DFT results

Task: estimate the r2SCAN+rVV10 result for D019 Co3Pt(0001) surface (4.1 Å thick).
Answer: work function 5.11 eV

Task: estimate the DFT (LDA) result for CuAgZnSnS4 [I-4] (remark: doubtful: it includes the strain energy of another functional's geometry).
Answer: energy of mixing from Cu2ZnSnS4 and Ag2ZnSnS4 in the I-42m structure 0.388 meV/atom

Task: estimate the DFT-PBEsol result for B substituting for C in Si5C [P-3m1] (1 in 6).
Answer: density of states within about 0.4 eV of the Fermi level 0.110 states/eV per atom

Task: estimate the AM05 result for La2AlSi [P21/m].
Answer: density of states within about 0.2 eV of the Fermi level 0.918 states/eV per atom

Q: What does DFT (LDA) give for TiPt3(100) surface [I4/mmm] (9.7 Å thick) (remark: doubtful: it includes the strain energy of another functional's geometry)?
A: The surface energy is 2.75 J/m2.

Q: What does DFT-HSE06 give for a Ge-for-Ga substitution (next to 6 Ga and 6 Ta) in Ta3MoGa2C2 [P3m1] (1/8 substitution)?
A: The density of states within about 0.4 eV of the Fermi level is 0.332 states/eV per atom.

Task: estimate the HSEsol result for Cd4O2TeSe [I-4].
Answer: volume 22.1 Å³/atom

Q: What does SevenNet-l3i5 (machine-learned potential) give for V3Ru4Ni(100) surface [I4/mmm] (8.4 Å thick)?
A: The surface energy is 1.93 J/m2.